Calculated properties

## orthorhombic LuAlO₃(121) surface
DFT-r2SCAN results
ionization potential: 6.6 eV